Calculations on Y5Ru2Bi in I4/mcm, #140 with r2SCAN yield a density of 6.88 g/cm³, an energy above competing phases of 23 meV/atom, a cohesive energy of 4.95 eV/atom and a states at Fermi level of 0.86 per eV per atom.
Calculations on Pd5CuHg3 in P-31m, #162 with r2SCAN yield a density of 13.52 g/cm³, an energy above competing phases of 20 meV/atom, a cohesive energy of 3.04 eV/atom and a states at Fermi level of 0.40 per eV per atom.
Calculations on Al3B5 in R-3m, #166 with r2SCAN yield a density of 3.04 g/cm³, an energy above competing phases of 172 meV/atom, a cohesive energy of 5.10 eV/atom and a states at Fermi level of 0.19 per eV per atom.
With r2SCAN, we obtain for BaMgSn2O6 in C2/m a density of 5.12 g/cm³, an energy above competing phases of 59 meV/atom and a cohesive energy of 5.06 eV/atom.
Calculations on Mn3Al4Ge2 in Fdd2, #43 with r2SCAN yield a density of 5.45 g/cm³, an energy above competing phases of 100 meV/atom, a cohesive energy of 3.67 eV/atom and a states at Fermi level of 0.40 per eV per atom.
Calculations on CaGa2Si2As2 in R-3m, #166 with r2SCAN+rVV10 yield a density of 4.19 g/cm³, an energy above competing phases of 10 meV/atom and a cohesive energy of 3.98 eV/atom.
As measured, La4O4Se3 (Amm2) has a density of 6.1 g/cm³ (single crystal, X-ray diffraction). Calculations on La4O4Se3 in Amm2 with r2SCAN+rVV10 yield a density of 6.19 g/cm³, an energy above competing phases of -36 meV/atom and a cohesive energy of 6.47 eV/atom.
Calculations on Ti3Ru3As2P in P-6, #174 with r2SCAN+rVV10 yield a density of 8.03 g/cm³, a cohesive energy of 5.84 eV/atom and a states at Fermi level of 0.693 per eV per atom.
Calculations on Tl2Nb2O7 in Imma, #74 with SCAN yield a density of 7.82 g/cm³.
With r2SCAN+rVV10, we obtain for Cd2Sn2SbP3 in C2 a density of 5.16 g/cm³, an energy above competing phases of 25 meV/atom and a cohesive energy of 2.99 eV/atom.
Calculations on YBiHf2O7 in Cc, #9 with r2SCAN yield a density of 8.28 g/cm³ and a cohesive energy of 6.79 eV/atom.
With r2SCAN, we obtain for GaAlO3 in Pnma, #62 a density of 4.90 g/cm³, an energy above competing phases of 4 meV/atom and a cohesive energy of 5.68 eV/atom.
When LiAlO2 (R-3m) is measured, the density is 3.41 g/cm³ (α). Calculations on α-LiAlO2 in R-3m with r2SCAN yield a density of 3.43 g/cm³, an energy above competing phases of -86 meV/atom and a cohesive energy of 5.68 eV/atom.
Calculations on LuVRh2SbAs in P-4m2, #115 with r2SCAN yield a density of 9.26 g/cm³, an energy above competing phases of 72 meV/atom and a cohesive energy of 5.03 eV/atom.
Experiment gives WO3 (P21/c) a density of 7.13 g/cm³. Calculations on WO3 in R3, #146 with r2SCAN+U yield a density of 5.68 g/cm³ and an energy above competing phases of 29 meV/atom.
Measurements on HfTe5 (Cmcm) find a density of 6.806 g/cm³ (298 K, pycnometry). Calculations on HfTe5 in Cmcm, #63 with r2SCAN+D4 yield a density of 6.62 g/cm³, an energy above competing phases of -13 meV/atom and a states at Fermi level of 0.03 per eV per atom.
With r2SCAN+D4, we obtain for PtAg2H2 in Cmcm a density of 11.37 g/cm³ and a states at Fermi level of 0.151 per eV per atom.
When MoTe2 (P63/mmc) is measured, the density is 7.7 g/cm³. Calculations on hexagonal MoTe2 with rev-vdW-DF2 yield a density of 7.66 g/cm³ and an energy above competing phases of -77 meV/atom.
Calculations on Nb4SiBi2 in I4/mcm with r2SCAN+rVV10 yield a density of 9.80 g/cm³, an energy above competing phases of -14 meV/atom, a cohesive energy of 5.59 eV/atom and a states at Fermi level of 0.59 per eV per atom.
Calculations on Zr6ReOs2 in I4/mmm with revTPSS yield a density of 10.88 g/cm³ and a states at Fermi level of 0.98 per eV per atom.
In the lab, HgTe (F-43m) shows a density of 8.17 g/cm³ and a cohesive energy of 1.6 eV per atom (298 K). With r2SCAN+rVV10, we obtain for cinnabar-type HgTe a density of 8.79 g/cm³ and a cohesive energy of 1.75 eV/atom.
Calculations on Li4ZnGa2 in R-3m, #166 with r2SCAN yield a density of 3.75 g/cm³, an energy above competing phases of 5 meV/atom, a cohesive energy of 2.24 eV/atom and a states at Fermi level of 0.21 per eV per atom.
With r2SCAN, we obtain for Sc2Ru3Si in P63/mmc, #194 a density of 7.36 g/cm³, an energy above competing phases of 69 meV/atom, a cohesive energy of 5.89 eV/atom and a states at Fermi level of 0.65 per eV per atom.
In experiments on CaB2O4 (calciborite, Pccn), the density is 2.87 g/cm³ (single crystal, X-ray density, X-ray diffraction). Calculations on CaB2O4 in P21/c with r2SCAN yield a density of 3.33 g/cm³, an energy above competing phases of 28 meV/atom and a cohesive energy of 6.60 eV/atom.